Simulation summary

- 3C-SiC (space group F-43m), Mo on Si's site, net spin 0 μB at charge +2 and 1 μB at charge +1: DD-r2SCAN offset ΔQ of the potential energy curve minima for charge states +2 and +1 0.58 amu^½ Å, ΔR_max between charge states +2 and +1 0.05 Å
- the gas-phase ion-pair formation e⁻ + S(NHMe)(NEtMe) → S(NEtMe)⁻ + NHMe⁺ (rearranged) + e⁻: CCSD(T)//ωB97X-D3(BJ) (remark: not checked against measurements) thermochemical threshold Eth(0 K) 6.93 eV
- gas-phase protolysis Ru(C2H5)Cp(CO)2 + H2O2 → Ru(OOH)Cp(CO)2 + C2H6: PBE0-D3(BJ)//ωB97X-D3(BJ) (remark: the same calculation in ωB97M-V missed its lab check on activation energies) enthalpy of the singlet transition state for step 2 of 2 relative to the separated reactants at 298 K 59.9 kJ mol⁻¹
- hydroxylated α-Al2O3(0001) surface with 15.3 bridging OH groups per nm², band of the antisymmetric Mo-O stretch of O bonded to two Al and Mo (mixed with the skeletal bend at Al bonded to six O; 2 modes per cell) at the reacting site after the step O-H* + (O)2MoF4* → (O)3MoF3* + HF (earlier: MoF6 binds at O-H and loses F as HF, then the grafted group loses F as HF to another O-H), 1.4 nm² cell: GGA-PBEsol (remark: such values missed their lab check in r2SCAN+rVV10; the product may have lower forms; less sure, as it couples to atoms that were held) intensity-weighted band center in the harmonic approximation 727 1/cm
- uncovered (110) face of molybdenum, band of the bend of CH bonded to two C and two Mo (mixed with the C-C stretch of CH bonded to two C and Mo; the highest in wavenumber of 7 such; one mode per cell) at the reacting site before the step C5H5* + H* → CpH (earlier: CpH dissociates at a bond to H), 1.1 nm² cell: r2SCAN+rVV10 (remark: not checked against measurements) IIR per cell (E ⊥ surface) 0.0 km/mol
- near-interface V_Se in a-Al2O3/1L WSe2, 1.5 Å into the monolayer WSe2 from interface 2, at a site bonded to 3 W: HISS (remark: one site in one model; not converged with the cell's size; the same calculation in HSE06 missed its lab check) (-1/-2) charge transition level above the VBM of monolayer WSe2 1.80 eV
- SiH3(NMe2) adsorbed on β-Si3N4(10-10) with 4.5 NH2 and 4.5 NH per nm², coverage 0.76 per nm², intact: ωB97M-V//r2SCAN+rVV10 (remark: not checked against measurements) ΔE_ads (negative means binding) -0.59 eV
- TiN/o-ZrO2/TiN stack in short circuit ((001)-oriented Pca2_1 film, Ti-terminated (111) electrodes), 8 cation planes thick, rock-salt TiN strained to fit the film, abrupt single-domain model, polarization counted from cubic fluorite, with 1/2 N added for each outermost cation at its top interface, polarized toward the top interface: r2SCAN+rVV10 (remark: not checked against measurements) out-of-plane polarization change ΔPz from cubic fluorite to the film-center structure at zero field 48.8 μC/cm2, D-field in the middle of the film 47.7 μC/cm2, out-of-plane strain ε33 at the film's midplane (reference: bulk at the same in-plane lattice) 0.2 %, bulk value of the average out-of-plane cation–anion polar shift 0.29 Å
- centrosymmetric orthorhombic (Pbcn) HfO2 with Y dopants on 6.25% of the metal sites and dopant-compensating vacancies on 1.56% of the O sites, clamped to the polar phase's (001) plane at -2% biaxial strain, in its own lowest orientation, one quasi-random Hf30Y2O63 cell: r²SCAN (remark: not checked against measurements) shortest edge length of the pseudo-cubic unit cell 4.945 Å, middle pseudocubic lattice parameter 5.156 Å, longest pseudocubic lattice constant 5.736 Å
- hydroxylated MgO(111) surface with 13.1 bridging OH groups per nm², C atom (in C5H5MgO3; bonded to H, 2 C and Mg) of the adsorbed product of the step O-Mg(C5H5)* + O3 → O-Mg(C5H5O3)* (earlier: MgCp2 binds at O-H and loses Cp as CpH), coverage 1.09 per nm²: PBEsol ΔSCF on r2SCAN+rVV10 geometries (remark: its lab check passed, but had no case like this; the product may have lower forms) EB(C 1s) (adsorbate-free surface E_vac = 0, calibrated to one experimental line) 286.78 eV
- α-cristobalite SiO2(101) with 4.9 single silanols per nm², C atom (in C5H12CuNO; bonded to 2 H, N and C) of the adsorbed product of the step O-H* + Cu(dmap)2 → O-Cu(dmap)* + Hdmap (dmap = 1-dimethylamino-2-propoxo), coverage 0.61 per nm²: r2SCAN on r2SCAN+rVV10 geometries (remark: the product may have lower forms) ground-state QTAIM charge of C 0.29 e, atoms-in-molecules (AIM) charge on C with the core vacancy present and its charge counted -0.74 e, number of electrons gained by the adsorbate on core-hole formation from Bader analysis, which overestimates the charge transfer 0.13
- the reactant complex of the gas-phase oxidative addition Ru(CH2CHCH2)2 + SiH2Cl2 → Ru(CH2CHCH2)2(SiH2Cl)Cl, singlet: ωB97M-V//ωB97X-D3(BJ) (remark: not checked against measurements) enthalpy relative to the separated reactants at 298 K -164.4 kJ mol⁻¹
- Si, Se on a lattice site complexed with Au on a lattice site (SeSi–AuSi), charge +2, spin 1/2, about Cs symmetry, nucleus: Se with 3 Si at 2.43 Å and 1 Au at 2.71 Å, part of the defect, 4.18 Å from the atom with the most spin: HSE (remark: the isotropic part lacks core polarization; in a test radical the isotropic part was over 25% off the all-electron value) smallest-magnitude principal Se-77 HFCC -10.3 MHz, principal ⁷⁷Se hyperfine coupling constant (second largest in magnitude) -17.8 MHz, principal value of A(⁷⁷Se) with the largest magnitude -21.9 MHz
- amorphous oxide of Ga and Zn in the atomic ratio 1:2, Zn atom (bonded to 4 O; 3.90 Å from the defect) at an O vacancy (charge +2; the missing O was bonded to 1 Ga and 2 Zn; nearest metals Zn at 2.1 Å, Zn at 2.1 Å, Ga at 2.5 Å, Zn at 2.9 Å and Zn at 3.3 Å): r²SCAN (remark: not checked against measurements; a learned potential made the glass; includes a lasting rearrangement of the glass; without the cell's charged background, about 0.2 eV higher per unit of positive charge; with the core hole its sign may differ) initial-state zinc 1s core-electron binding energy minus its mean value in the film without defects 0.26 eV, defect-induced initial-state shift in the Zn 1s binding energy of the same atom -0.04 eV
- molybdenite (MoS2) (space group P63/mmc), H interstitial complexed with O replacing S (H_i–O_S), 2H polytype, at the measured lattice, charge 0, Cs symmetry, local vibrational mode: the 3rd highest of 4, a bend or wag of H across its bond to O: HSE ν_harm 636 1/cm
- bixbyite In2O3 (space group Ia-3), Cd replacing In (CdIn), charge 0, spin 1/2, on the In site with 6 O at a mean 2.19 Å, about C2 symmetry, nucleus: In with 6 O at 2.13 to 2.20 Å, 4.14 Å from the atom with the most spin, mean of 2 alike: DD-PBE0 on HSE06 geometries (remark: the isotropic part lacks core polarization) ¹¹⁵In isotropic hyperfine constant -27.0 MHz, ¹¹⁵In anisotropic HF coupling A_aniso (A∥ = A_iso + 2A_aniso) -0.46 MHz
- NH3 on Cp-precovered Rh(211) (1.7 Cp/nm²), 1.78 nm² cell: rev-vdW-DF2 (remark: this method missed its lab check on clean surfaces; the search may have missed a lower arrangement of the layer; the clean surface's cell may differ in width) weakening of adsorption relative to the clean surface (positive if weaker) 0.21 eV
- m-HfO2, Nb replacing Hf complexed with Ca replacing Hf (NbHf–CaHf), charge -1, atom: O with 1 Nb at 1.87 Å, 1 Hf at 2.10 Å and 1 Ca at 2.38 Å, 1.9 Å from the defect: r²SCAN O Bader charge q (ground state) -1.19 e, Δq_Bader(O) relative to the pristine bulk 0.10 e
- clean Al(111) single-crystal surface, ordered monolayer of the phosphonic acid C7H9O3P (R-PO(OH)2 → RPO3H* + ½ H2, R = benzyl), 4.15 molecules per nm², 2 per cell: BEEF-vdW on rev-vdW-DF2 geometries (remark: this kind of calculation missed its lab check; such changes were mostly too negative; a thicker slab binds a little more weakly) overlayer-induced change in work function ΔW -1.55 eV
- bixbyite Y2O3, Sn replacing Y (SnY), on the Y site with 6 O neighbours at a mean 2.28 Å, net spin 1 μB at charge -2 and 0 μB at charge -3: r²SCAN (remark: one charge is never the lowest (negative U); such barriers missed their lab check, and real ones can be far lower) classical e⁻ capture barrier (CCD curve crossing, q_initial = -2) 0.16 eV, ΔEb for e⁻ capture (Marcus), initial charge state -2 0.16 eV
- AlN(10-10) with coadsorbed NH2 and H, one on each first-layer Al and N atom, respectively, Cl atom (in Cl3Ti; bonded to Ti) of the adsorbed product of the step N-H* + TiCl4 → N-TiCl3* + HCl, coverage 1.08 per nm²: HSE06 ΔSCF on r2SCAN+rVV10 geometries (remark: not checked against measurements; the product may have lower forms) Cl 2p3/2 binding energy minus that of Cl bonded to Ti in gaseous TiCl4 -4.73 eV
- zinc-blende Ge0.5Si0.5, Au replacing Si (AuSi), ordered model, charge +1, no free-carrier scattering, 1e20 defects/cm³: r2SCAN + T-matrix and Boltzmann transport (remark: this method missed its lab check on dopants that give free carriers; rough, as its electronic state depends on the k-points; the real, disordered material conducts heat much less well; sensitive to a small gap between the defect's levels) lattice contribution to the thermal conductivity at 200 K 22.0 W m⁻¹ K⁻¹, lattice contribution to the thermal conductivity at 400 K 16.9 W m⁻¹ K⁻¹, lattice contribution to the thermal conductivity at 600 K 14.2 W m⁻¹ K⁻¹
- amorphous InGaZnO4 with 6.9 OH per nm², surface Zn atom (bonded to 4 O; 2.6 Å below the adsorbate-free surface's top heavy atom) beside the adsorbed product of the step O-H* + O-AlCl2* → (O)2AlCl* + HCl (earlier: AlCl3 monomer binds at O-H and loses Cl as HCl), coverage 0.86 per nm²: PBEsol ΔSCF on r2SCAN+rVV10 geometries (remark: its lab check passed, but had no case like this; one small patch, and a learned potential made the glass; the surface is metastable, as it has a lower form; its calibration, in a metal, may not carry over; the product may have lower forms) EB(Zn 2p3/2) (adsorbate-free surface E_vac = 0, calibrated to one experimental line) 1025.75 eV
- dangling bond on a Ge atom bound to three Si atoms in the vicinity of the unstrained Si0.75Ge0.25(001)–SiO2 interface, 0.5 Å into the Si0.75Ge0.25 from interface 2, total charge 0, reaction: Ge• + NH3 → Ge-NH2 + H: HISS (remark: one path at one site in one model; the bonds that change differ from those named; the released atom ends up bonded, not free; an end point may not be fully relaxed; the products have a lower arrangement; not checked against measurements) energy of the final state with respect to the neutral dangling bond plus free NH3 1.45 eV
- W substituting for Ni at the (101) twin boundary in MnP-type NiSi, one solute atom per 1.01 nm²: r²SCAN (remark: not checked against measurements; the fracture surfaces are metastable) change in ideal work of separation per segregant atom, Rice-Wang thermodynamic model, segregant at its most favourable site on either fracture surface (negative if embrittling) -1.09 eV, areal change in separation energy caused by the solute, for the most favorable site on either fracture surface -0.17 J m-2, segregation energy at the free surface for the solute in its preferred site on either fracture surface, zero at a substitutional site in bulk NiSi (negative = segregates) -1.29 eV
- TaN (space group P-62m), vanadium interstitial: r²SCAN (remark: not checked against measurements; may not be converged with the cell's size) V defect formation energy (reference: elemental bulk V) 7.76 eV
- In-Ga-Zn oxide (amorphous, 2:1:1 metal atomic ratio), Zn atom (bonded to 4 O; 3.13 Å from the defect) at interstitial H (charge -1; as a hydroxyl; nearest metals Zn at 2.6 Å, Ga at 2.7 Å, In at 2.7 Å, In at 2.7 Å and Zn at 3.1 Å): r²SCAN (remark: not checked against measurements; a learned potential made the glass; it may ionize in a larger cell; metals trap two of the electrons, and in HSE06 such forms are almost never as stable as charge +1; without the cell's charged background, about 0.2 eV higher per unit of positive charge; with the core hole its sign may differ) initial-state zinc 1s core-electron binding energy minus its mean value in the film without defects 0.35 eV, defect-induced initial-state shift in the Zn 1s binding energy of the same atom -0.20 eV
- first transition state in the aqueous oxidation of the Si-H bond of Si(OH)3-H by H2O2 with HF, 3 further explicit waters, etchant at 1 mol/L, its parts already together, multistep oxidation; at this point: Si-O forms and H transfer: B3LYP-D4/C-PCM silicon–hydrogen separation along the bond to the leaving group 1.473 Å, abs(ν_imag) 532 1/cm, internuclear distance of the nascent Si–O bond 1.959 Å, angle between the forming bond and the leaving-group bond 86 deg
- Ir in place of one Al atom 4.4 Å below the Al/Ir-terminated IrAl(110) surface: BEEF-vdW on rescaled rev-vdW-DF2 geometries (remark: the same calculation in rev-vdW-DF2 missed its lab check on pure metals) substitutional energy of Ir at the Al site (μ_Ir and μ_Al from the pure solids) 3.92 eV
- hydroxylated anatase TiO2(001) surface with a terminal OH density of 4.7 nm⁻², reaction (O)2Ti(NMe2)2* + H2O → (O)2Ti(NMe2)(OH)* + HNMe2 (co-reactant's ligand exchange; following O-H* + Ti(NMe2)4 → O-Ti(NMe2)3* + HNMe2 and then O-H* + O-Ti(NMe2)3* → (O)2Ti(NMe2)2* + HNMe2; the grafted Ti is bonded to two O of the surface), 1.28 nm² cell: transition-state theory on RPBE//r2SCAN+rVV10 (remark: r2SCAN+rVV10 missed its lab check on barriers; other bonds change too; the starting fragment isn't quite the equation's) log10 of the rate constant in s⁻¹ from the adsorbed state at 100 °C 1.3, log10 of the rate constant in s⁻¹ from the adsorbed state at 200 °C 3.6, log10 of the rate constant in s⁻¹ from the adsorbed state at 300 °C 5.1, log10 of the rate constant in s⁻¹ from the adsorbed state at 400 °C 6.1
- single Pt impurity in carbon-doped silicon oxide (SiCOH) with 25% CH2 bridging, charge +1, Fermi level at mid-gap, mean over cells' lowest sites: DD-PBE0 on r2SCAN geometries (remark: not checked against measurements; the glass is a bond-switching model) solution energy relative to an isolated Pt atom -0.59 eV
- amorphous In-Ga-Zn oxide (In:Ga:Zn = 4:1:1), nearest metal to an H on metal at an O vacancy holding one H (charge +1): LAK on r2SCAN geometries (remark: such values missed their lab check, which had only other elements; a learned potential made the glass; some sites include a lasting rearrangement of the glass) average absolute ¹¹⁵In quadrupole coupling constant C_Q over 14 sites occupied by In 222 MHz, lower end of the range of ¹¹⁵In C_Q magnitudes at 14 indium sites 66 MHz, maximum magnitude of the ¹¹⁵In quadrupolar coupling constant C_Q over 14 In sites 385 MHz, site-to-site variation in the absolute ¹¹⁵In quadrupole coupling constant C_Q (1σ, 14 indium sites) 95 MHz, size of the quadrupole coupling C_Q of ¹¹⁵In, mean over the 6 sites where it's bonded to 4 O and 1 H 286 MHz, size of the quadrupole coupling C_Q of ¹¹⁵In, mean over the 8 sites where it's bonded to 5 O and 1 H 174 MHz